| Crystal | Space group | System | Functional | Bulk modulus [GPa] |
|---|---|---|---|---|
| 1T-ZrSe2 | P-3m1 | on the lattice of SnSe2 | optB88-vdW | 32 |